Calculated properties

Compound & Case & Theory & Remark & Result \\
\hline
α-cristobalite SiO2(101) with 4.9 F per nm² & ligand transfer F* + AlCl(CH3)2 → CH3* + AlFCl(CH3), which hands CH3 to a top Si atom (originally bonded to 3 O and 1 F), 1.63 nm² cell & transition-state theory on r2SCAN+rVV10 & this method missed its lab check on barriers; a higher saddle may lie on the way & log10 of the pseudo-first-order rate constant in s⁻¹ per free site, from the gas at 1 Torr and 150 °C -4.7; log10 of the pseudo-first-order rate constant in s⁻¹ per free site, from the gas at 1 Torr and 250 °C -3.9; log10 of the pseudo-first-order rate constant in s⁻¹ per free site, from the gas at 1 Torr and 350 °C -3.4; log10 k (k in s⁻¹) at 150 °C, starting from the adsorbed state 1.2; log10 k (k in s⁻¹) at 250 °C, starting from the adsorbed state 3.2; log10 k (k in s⁻¹) at 350 °C, starting from the adsorbed state 4.5 \\
Si(100)-2×1 with the dangling bond of every dimer atom saturated by one F & etch step (*Ge)(*Si)(*SiF)SiF + HF(g) → (*Ge)(*SiF)SiF2 + *SiH (HF breaking the Si-Si back bond; Ge in place of one of the site's Si neighbours), 1.18 nm² surface cell & transition-state theory on HSE06-D3(BJ)//r2SCAN+rVV10 & r2SCAN+rVV10 missed its lab check on barriers & common logarithm of the rate in s⁻¹ per empty site for crossing the barrier from the gas at 1 Torr and 25 °C -18.8; common logarithm of the rate in s⁻¹ per empty site for crossing the barrier from the gas at 1 Torr and 250 °C -9.4; common logarithm of the rate in s⁻¹ per empty site for crossing the barrier from the gas at 1 Torr and 600 °C -4.3; log₁₀ of the surface reaction rate constant k (s⁻¹) from the adsorbed state at 25 °C -14.3; log₁₀ of the surface reaction rate constant k (s⁻¹) from the adsorbed state at 250 °C -3.0; log₁₀ of the surface reaction rate constant k (s⁻¹) from the adsorbed state at 600 °C 3.0 \\